Calculated properties

Q: What does rev-vdW-DF2 give for the band of the O-H stretch of weakly hydrogen-bonded OH bonded to Si (the lower in wavenumber of 2 such; 2 modes per cell) at the reacting site before the step O-H* + HfCp(NMe2)3 → O-Hf(C5H5)(NMe2)2* + HNMe2 on (101)-oriented alpha-cristobalite SiO2 with 4.9 Q3 Si-OH surface sites per nm² (A_cell = 1.6 nm²)?
A: The mean length of the stretching bonds is 0.981 Å.